Simulation summary

formula & system & method & remark & result \\
\hline
Ca$_{2}$HfO$_{4}$ (Ruddlesden-Popper) & Pbca, epitaxial (001) film, biaxial strain +2%, axes a ≤ b referred to the ideal Ruddlesden-Popper cell & PBEsol on r2SCAN+rVV10 geometries & this method missed its lab check & ion-clamped dielectric constant in the a direction 4.06; ε$_{∞}$ (E ∥ b) 4.06; optical permittivity ε$_{∞}$ along c 3.96 \\
NH$_{3}$ oxidative addition at Ir(Me-amd)(CO) forming IrH(Me-amd)(NH$_{2}$)(CO) in the gas phase & Me-amd: N,N'-dimethylacetamidinate & ωB97M-V//ωB97X-D3(BJ) & - & Eckart tunnelling factor κ at 100 °C for the highest TS 1; Eckart tunnelling factor κ at 200 °C for the highest TS 1; Eckart tunnelling factor κ at 300 °C for the highest TS 1; Eckart tunnelling factor κ at 400 °C for the highest TS 1 \\